Q: What does PBEsol give for PbCd3Se4 (Cm)?
A: The electron effective mass is 0.28 m_e.

Q: What does LMBJ give for HfPb2GeO8 (Cmm2)?
A: The electron effective mass is 0.32 m_e.